Task: estimate the r2SCAN meta-GGA result for tetragonal AgCu$_2$TaS$_4$ in P-42m.
Answer: density 4.93 g/cm³, E$_{compound}$ − E$_{competing}$ phases -10 meV/atom and atomisation energy per atom 4.49 eV/atom

Q: What does r²SCAN+rVV10 give for CuTe in R3m?
A: The density is 6.66 g/cm³, the E$_{compound}$ − E$_{competing}$ phases is 65 meV/atom, the atomisation energy per atom is 3.32 eV/atom and the DOS at E$_F$ is 0.60 per eV per atom.
Measurements on CuTe (Pmmn) find a cohesive energy of 578 kJ/mol (heats of formation). Measurements on CuTe (orthorhombic, Pmmn) find a density of 7.09 g/cm³ (298 K).

Task: estimate the rev-vdW-DF2 result for monoclinic PtBr$_2$F$_2$ in C2/c.
Answer: density 6.16 g/cm³ and E$_{compound}$ − E$_{competing}$ phases 32 meV/atom

Task: estimate the r2SCAN meta-GGA result for monoclinic ZnHfZrN$_3$ in Cm.
Answer: density 7.83 g/cm³, E$_{compound}$ − E$_{competing}$ phases 99 meV/atom, atomisation energy per atom 6.02 eV/atom and DOS at E$_F$ 0.06 per eV per atom

Task: estimate the r²SCAN+rVV10 result for orthorhombic SrNb$_2$Se$_4$ in Pbcn.
Answer: density 5.86 g/cm³, E$_{compound}$ − E$_{competing}$ phases 41 meV/atom and atomisation energy per atom 5.14 eV/atom

Task: estimate the r²SCAN+rVV10 result for trigonal SnGeF$_6$ in P312.
Answer: density 4.40 g/cm³, E$_{compound}$ − E$_{competing}$ phases 148 meV/atom and atomisation energy per atom 4.09 eV/atom

Task: estimate the r²SCAN+rVV10 result for KSc12S16 in R-3m.
Answer: density 2.82 g/cm³, atomisation energy per atom 5.61 eV/atom and DOS at E$_F$ 0.262 per eV per atom

Task: estimate the r²SCAN+rVV10 result for NaBiS2 in C2/c.
Answer: density 5.27 g/cm³, E$_{compound}$ − E$_{competing}$ phases 8 meV/atom and atomisation energy per atom 3.34 eV/atom

Task: estimate the r²SCAN+rVV10 result for Li2BaSnS4 in I-42m.
Answer: density 3.51 g/cm³, E$_{compound}$ − E$_{competing}$ phases -35 meV/atom and atomisation energy per atom 4.12 eV/atom
As measured, it has a density of 3.52 g/cm³ (tetragonal, calculated from X-ray cell).

Task: estimate the r²SCAN+rVV10 result for CsZr3N4 in R-3m.
Answer: density 6.59 g/cm³, E$_{compound}$ − E$_{competing}$ phases 26 meV/atom, atomisation energy per atom 6.35 eV/atom and DOS at E$_F$ 0.19 per eV per atom

Task: estimate the r2SCAN meta-GGA result for monoclinic InGaTe$_2$ in Cm.
Answer: density 5.24 g/cm³, E$_{compound}$ − E$_{competing}$ phases 18 meV/atom and atomisation energy per atom 2.89 eV/atom

Q: What does r2SCAN meta-GGA give for Bi2Te3O12 in C2/c?
A: The density is 7.19 g/cm³, the E$_{compound}$ − E$_{competing}$ phases is -12 meV/atom and the atomisation energy per atom is 3.79 eV/atom.

Task: estimate the r2SCAN meta-GGA result for orthorhombic IrAlSi in Cmce.
Answer: density 9.20 g/cm³, E$_{compound}$ − E$_{competing}$ phases -61 meV/atom and atomisation energy per atom 5.93 eV/atom

Task: estimate the r2SCAN meta-GGA result for Sc6Sn2B in Fm-3m.
Answer: density 4.47 g/cm³, E$_{compound}$ − E$_{competing}$ phases 15 meV/atom, atomisation energy per atom 4.69 eV/atom and DOS at E$_F$ 0.61 per eV per atom

Q: What does r2SCAN meta-GGA give for ZnTi2O4F2 in C2?
A: The density is 4.27 g/cm³, the E$_{compound}$ − E$_{competing}$ phases is 12 meV/atom and the atomisation energy per atom is 5.73 eV/atom.

Q: What does r²SCAN+rVV10 give for Cd6SnSe8 in F-43m?
A: The density is 5.58 g/cm³, the E$_{compound}$ − E$_{competing}$ phases is 67 meV/atom and the atomisation energy per atom is 2.81 eV/atom.

Task: estimate the r2SCAN meta-GGA result for monoclinic SrCaGaTaO$_6$ in Pc.
Answer: density 6.63 g/cm³, E$_{compound}$ − E$_{competing}$ phases 14 meV/atom and atomisation energy per atom 6.21 eV/atom

Q: What does r²SCAN+rVV10 give for cubic MgRh$_3$B in Pm-3m?
A: The density is 8.53 g/cm³, the E$_{compound}$ − E$_{competing}$ phases is 64 meV/atom, the atomisation energy per atom is 5.50 eV/atom and the DOS at E$_F$ is 0.63 per eV per atom.

Task: estimate the r2SCAN meta-GGA result for monoclinic Rb$_3$La$_2$AuS$_4$ in P2$_1$/m.
Answer: density 4.38 g/cm³, E$_{compound}$ − E$_{competing}$ phases 24 meV/atom and atomisation energy per atom 4.31 eV/atom

Q: What does r2SCAN meta-GGA give for tetragonal RbW$_{18}$Mo$_8$Bi$_4$ in P4/mmm?
A: The density is 14.13 g/cm³, the E$_{compound}$ − E$_{competing}$ phases is 75 meV/atom, the atomisation energy per atom is 6.36 eV/atom and the DOS at E$_F$ is 0.36 per eV per atom.

Q: What does r2SCAN meta-GGA give for orthorhombic MgThO$_3$ in Pnma?
A: The density is 8.21 g/cm³, the E$_{compound}$ − E$_{competing}$ phases is 127 meV/atom and the atomisation energy per atom is 6.81 eV/atom.

Task: estimate the r²SCAN+rVV10 result for rhombohedral lithium metaantimonate (LiSbO$_3$) in R-3.
Answer: density 5.27 g/cm³, E$_{compound}$ − E$_{competing}$ phases 32 meV/atom and atomisation energy per atom 4.44 eV/atom

Q: What does r²SCAN+rVV10 give for hexagonal germanium ditelluride (GeTe$_2$) in P6$_3$mc?
A: The density is 6.67 g/cm³, the E$_{compound}$ − E$_{competing}$ phases is 117 meV/atom, the atomisation energy per atom is 2.95 eV/atom and the DOS at E$_F$ is 0.50 per eV per atom.

Q: What does r2SCAN meta-GGA give for ZnIn2Se2S2 in F-43m?
A: The density is 5.28 g/cm³, the E$_{compound}$ − E$_{competing}$ phases is 38 meV/atom and the atomisation energy per atom is 3.22 eV/atom.